Simulation summary

compound; space group; system; theory; remark; result
Ir(111) with a quarter monolayer of O adsorbed at fcc hollows in a (2×2) pattern; -; "C atom (in C9H15Pt; bonded to 3 H and Pt; 4.0 Å above the adsorbate-free surface's top heavy atom; one of 2 alike) of the adsorbed product of the step Pt(MeCp)Me3 → C9H15Pt* + H* (Pt(MeCp)Me3 dissociates at a C-H bond of the ring's methyl), coverage 0.98 per nm²"; r2SCAN on r2SCAN+rVV10 geometries; "the product may have lower forms; a charge-transfer final state, so the main line may lie higher"; "atoms-in-molecules (AIM) charge on C with the core vacancy present and its charge counted -1.05 e; number of electrons gained by the adsorbate on core-hole formation from Bader analysis, which overestimates the charge transfer 0.67"
clean (110) surface of RuAl; -; "C atom (bonded to H and 2 C, and to Ru of the surface; one of 2 alike) of intact adsorbed pyrrole, coverage 1.00 per nm²"; r2SCAN on r2SCAN+rVV10 geometries; -; "ground-state partial charge on C from Bader analysis -0.15 e; atoms-in-molecules (AIM) charge on C with the core vacancy present and its charge counted -1.18 e; number of electrons gained by the adsorbate on core-hole formation from Bader analysis, which overestimates the charge transfer 0.83"
clean Ru(0001); -; "C atom (in C2H5S; bonded to 2 H, C and S) of the adsorbed product of the step EtSH → SEt* + H* (EtSH dissociates at a bond to H), coverage 0.99 per nm²"; r2SCAN on r2SCAN+rVV10 geometries; the product may have lower forms; "ground-state partial charge on C from Bader analysis -0.09 e; atoms-in-molecules (AIM) charge on C with the core vacancy present and its charge counted -1.07 e; number of electrons gained by the adsorbate on core-hole formation from Bader analysis, which overestimates the charge transfer 0.70"
clean (100) surface of TiN; -; "C atom (in C9H17HfN2; bonded to 3 H and N; one of 4 alike) of the adsorbed product of the step HfCp(NMe2)3 → Hf(C5H5)(NMe2)2* + NMe2*, coverage 0.86 per nm²"; r2SCAN on r2SCAN+rVV10 geometries; "the program warned about the relaxation's electronic state; the product may have lower forms"; "ground-state partial charge on C from Bader analysis 0.32 e; initial-state C 1s CLS range over like atoms (max − min) 0.38 eV"
clean W(110); -; "C atom (in C4H10AlO; bonded to 3 H and Al) of reacted AlMe2(OiPr) (split into C4H10AlO (on W) and CH3 (on W)), coverage 0.88 per nm²"; r2SCAN on r2SCAN+rVV10 geometries; other products may be lower; ground-state partial charge on C from Bader analysis -0.72 e
(0001)-oriented crystalline SiO₂ (α-quartz) with 9.7 geminal surface hydroxyls per nm²; -; "C atom (in C12H33HfN4; bonded to 2 H, N and C; C-N 1.48 Å, C-C 1.51 Å) of reacted Hf(NEtMe)4 (turned into C12H33HfN4 (with H from the slab, on O)), coverage 0.70 per nm²"; r2SCAN on r2SCAN+rVV10 geometries; other products may be lower; "ground-state partial charge on C from Bader analysis 0.36 e; atoms-in-molecules (AIM) charge on C with the core vacancy present and its charge counted -0.77 e; number of electrons gained by the adsorbate on core-hole formation from Bader analysis, which overestimates the charge transfer 0.07"
am-HfO₂ with a surface OH concentration of 6.7 per nm²; -; "C atom (in C3H7Cl2Si; bonded to 2 H and 2 C) of reacted Si(nPr)Cl3 (split into C3H7Cl2Si (on O) and Cl (on Hf)), coverage 0.84 per nm²"; r2SCAN on r2SCAN+rVV10 geometries; "one small patch, and a learned potential made the glass; other products may be lower"; "ground-state partial charge on C from Bader analysis 0.05 e; atoms-in-molecules (AIM) charge on C with the core vacancy present and its charge counted -1.06 e; number of electrons gained by the adsorbate on core-hole formation from Bader analysis, which overestimates the charge transfer 0.11"
HfZrO4; Pc; C on O's site next to a vacancy of O, polar orthorhombic phase, Hf and Zr in alternate (001) planes, charge +2, on the O site with 2 Hf at 2.04 to 2.14 Å and 1 Zr at 2.17 Å and the O site with 2 Zr at 2.03 to 2.16 Å and 1 Hf at 2.13 Å, atom: C with 1 O at 1.57 Å, 1 Zr at 2.17 Å and 2 Hf at 2.17 to 2.32 Å, part of the defect; r²SCAN; -; ground-state q_Bader(C) -1.01 e
clean Cu(111); -; "C atom (in C3H9GeO3; bonded to 3 H and O; one of 3 alike) of reacted Ge(OMe)4 (split into C3H9GeO3 (on Cu) and CH3O (on Cu)), coverage 1.14 per nm²"; r2SCAN on r2SCAN+rVV10 geometries; other products may be lower; ground-state partial charge on C from Bader analysis 0.55 e
am-Al₂O₃ with a surface OH concentration of 7.2 per nm²; -; "C atom (in C2H6ClSi; bonded to 3 H and Si; one of 2 alike) of reacted SiMe2Cl2 (split into C2H6ClSi (on O) and Cl (with no bond to the surface)), coverage 0.90 per nm²"; r2SCAN on r2SCAN+rVV10 geometries; "one small patch, and a learned potential made the glass; the surface is metastable, as it has a lower form; other products may be lower"; "ground-state partial charge on C from Bader analysis -0.83 e; atoms-in-molecules (AIM) charge on C with the core vacancy present and its charge counted -1.42 e; number of electrons gained by the adsorbate on core-hole formation from Bader analysis, which overestimates the charge transfer 0.08; initial-state C 1s CLS range over like atoms (max − min) 0.32 eV"
Mo(110), with half a layer of O in threefold hollows (2×1); -; "C atom (in C2H6N; bonded to 3 H and N; C-N 1.47 Å) of reacted Ta(NMe2)5 (split into C8H24N4Ta (on Mo and O) and C2H6N (on Mo)), coverage 0.89 per nm²"; r2SCAN on r2SCAN+rVV10 geometries; other products may be lower; "ground-state partial charge on C from Bader analysis 0.35 e; atoms-in-molecules (AIM) charge on C with the core vacancy present and its charge counted -0.77 e; number of electrons gained by the adsorbate on core-hole formation from Bader analysis, which overestimates the charge transfer 0.54"
clean Rh(111); -; C atom (bonded to 3 H and C) of intact adsorbed EtCOOH, coverage 1.01 per nm²; r2SCAN on r2SCAN+rVV10 geometries; "the hole is probably overscreened in this small cell; a charge-transfer final state, so the main line may lie higher"; "atoms-in-molecules (AIM) charge on C with the core vacancy present and its charge counted -1.12 e; number of electrons gained by the adsorbate on core-hole formation from Bader analysis, which overestimates the charge transfer 0.41"
p(2×2) asymmetric-dimer reconstruction of clean Si(100); -; C atom (bonded to 3 H and F) of intact adsorbed CH3F, coverage 0.85 per nm²; r2SCAN on r2SCAN+rVV10 geometries; less sure, as electrons probably drifted into a level that the hole pulls down; "atoms-in-molecules (AIM) charge on C with the core vacancy present and its charge counted -0.64 e; number of electrons gained by the adsorbate on core-hole formation from Bader analysis, which overestimates the charge transfer 0.44"
clean (10-10) surface of AlN; -; C atom (bonded to 2 H and C, and to Al of the surface) of intact adsorbed C2H4, coverage 1.08 per nm²; r2SCAN on r2SCAN+rVV10 geometries; -; "ground-state partial charge on C from Bader analysis -0.63 e; atoms-in-molecules (AIM) charge on C with the core vacancy present and its charge counted -1.29 e; number of electrons gained by the adsorbate on core-hole formation from Bader analysis, which overestimates the charge transfer 0.30"
amorphous Si3N4 with 4.3 NH2 and 4.3 NH per nm²; -; "C atom (in C5HF6O2, which has no bond to the surface; bonded to 3 F and C; one of 2 alike) of reacted hexafluoroacetylacetone (enol) (split into C5HF6O2 (with no bond to the surface) and H (on N)), coverage 0.86 per nm²"; r2SCAN on r2SCAN+rVV10 geometries; "one small patch, and a learned potential made the glass; the surface is metastable, as it has a lower form; other products may be lower"; "ground-state partial charge on C from Bader analysis 1.80 e; atoms-in-molecules (AIM) charge on C with the core vacancy present and its charge counted 0.90 e; number of electrons gained by the adsorbate on core-hole formation from Bader analysis, which overestimates the charge transfer 0.07; initial-state C 1s CLS range over like atoms (max − min) 0.10 eV"
gaseous bis(acetylacetonato)tin (Sn(acac)2); -; "C atom (bonded to H and 2 C; one of 2 alike), isolated molecule"; r2SCAN on r2SCAN+rVV10 geometries; -; "ground-state partial charge on C from Bader analysis 0.02 e; atoms-in-molecules (AIM) charge on C with the core vacancy present and its charge counted -1.25 e"
bare (010) surface of NiSi (space group Pnma, b < a and b < c); -; "C atom (in C8H13Pt; bonded to 3 C and Pt) of reacted Pt(MeCp)Me3 (split into C8H13Pt (on Si) and CH3 (on Si)), coverage 0.89 per nm²"; r2SCAN on r2SCAN+rVV10 geometries; "the thin slab distorts; the surface is metastable, as it has a lower form; other products may be lower"; ground-state partial charge on C from Bader analysis -0.20 e
monoclinic gallium oxide; -; H in an interstitial position adjacent to C substituting for O, charge -1, on the O site with 3 Ga at 1.84 to 1.94 Å, atom: C with 1 H at 1.08 Å and 3 Ga at 1.88 to 1.95 Å, part of the defect; r²SCAN; -; ground-state q_Bader(C) -1.11 e
hydroxylated monoclinic ZrO2(-111), with 4.5 bridging OH per nm²; -; "C atom (in CHO2; bonded to H and 2 O) of reacted HCOOH (split into CHO2 (on Zr) and H (on O)), coverage 0.75 per nm²"; r2SCAN on r2SCAN+rVV10 geometries; "other products may be lower; less sure, as electrons probably drifted into a level that the hole pulls down"; "atoms-in-molecules (AIM) charge on C with the core vacancy present and its charge counted 0.51 e; number of electrons gained by the adsorbate on core-hole formation from Bader analysis, which overestimates the charge transfer 0.35"
hydroxylated anatase TiO₂(001) at a terminal OH coverage of 4.7 nm⁻²; -; "C atom (in C8H25HfN4; bonded to 3 H and N; one of 8 alike) of reacted Hf(NMe2)4 (turned into C8H25HfN4 (with H from the slab, on O and Ti)), coverage 0.78 per nm²"; r2SCAN on r2SCAN+rVV10 geometries; "the real surface's full reconstruction is left out; other products may be lower"; "ground-state partial charge on C from Bader analysis 0.40 e; atoms-in-molecules (AIM) charge on C with the core vacancy present and its charge counted -0.77 e; number of electrons gained by the adsorbate on core-hole formation from Bader analysis, which overestimates the charge transfer 0.13; initial-state C 1s CLS range over like atoms (max − min) 0.43 eV"
bare C54-TiSi2(001); -; "C atom (bonded to H, 2 C and Ru; one of 4 alike) of intact adsorbed RuCp2, coverage 0.64 per nm²"; r2SCAN on r2SCAN+rVV10 geometries; "the thin slab distorts; the surface is metastable, as it has a lower form; partly dissociated, with a bond stretched by over 18%"; "ground-state partial charge on C from Bader analysis -0.09 e; atoms-in-molecules (AIM) charge on C with the core vacancy present and its charge counted -1.25 e; number of electrons gained by the adsorbate on core-hole formation from Bader analysis, which overestimates the charge transfer 0.82; initial-state C 1s CLS range over like atoms (max − min) 0.21 eV"
gaseous triisopropoxooxovanadium (VO(OiPr)3); -; "C atom (bonded to 3 H and C; one of 6 alike), isolated molecule"; r2SCAN on r2SCAN+rVV10 geometries; -; "ground-state partial charge on C from Bader analysis -0.02 e; atoms-in-molecules (AIM) charge on C with the core vacancy present and its charge counted -1.10 e"
single C atom inserted into amorphous WSi₂; -; in one cell, at the most stable site, with nearby atoms Si 1.96, W 2.07, W 2.09, W 2.11, W 2.11 Å away; r²SCAN; a learned potential made the glass; "AIM charge of C -1.69 e; approximate partial atomic volume of carbon 5.4 Å³; largest displacement of any host atom (here Si) 0.33 Å"
gaseous isopropoxodimethylaluminium dimer ([AlMe2(OiPr)]2); -; "C atom (bonded to H, O and 2 C; one of 2 alike), isolated molecule"; r2SCAN on r2SCAN+rVV10 geometries; -; "ground-state partial charge on C from Bader analysis 0.53 e; atoms-in-molecules (AIM) charge on C with the core vacancy present and its charge counted -0.56 e"
gaseous tricarbonyl(2,3-dimethylbutadiene)ruthenium (Ru(dmbd)(CO)3); -; "C atom (bonded to 2 H, C and Ru; one of 2 alike), isolated molecule"; r2SCAN on r2SCAN+rVV10 geometries; -; "ground-state partial charge on C from Bader analysis -0.20 e; atoms-in-molecules (AIM) charge on C with the core vacancy present and its charge counted -1.19 e"
Si₀.₅Ge₀.₅(100) with Si–OH and Ge–H on every dimer, alternating sides along the dimer row; -; "C atom (in C6H18HfN3; bonded to 3 H and N; one of 6 alike) of the adsorbed product of the step O-H* + Hf(NMe2)4 → O-Hf(NMe2)3* + HNMe2, coverage 0.82 per nm²"; r2SCAN on r2SCAN+rVV10 geometries; "one random arrangement of the alloy; the product may have lower forms"; "ground-state partial charge on C from Bader analysis 0.41 e; atoms-in-molecules (AIM) charge on C with the core vacancy present and its charge counted -0.75 e; number of electrons gained by the adsorbate on core-hole formation from Bader analysis, which overestimates the charge transfer 0.09; initial-state C 1s CLS range over like atoms (max − min) 0.20 eV"